With PBEsol, we obtain for Sr2Pt6Si (C2/m, #12) a density of states within about 0.2 eV of the Fermi level of 0.337 states/eV per atom.